Calculated properties

Formula  Space group  Functional  Energy difference ΔE vs. the rock salt (B1) structure [meV atom⁻¹]
zinc-blende SrO  F-43m  DFT (r2SCAN)  210.5
BaO (barium monoxide)  P6_3/m, #176  DFT-PBEsol  119.6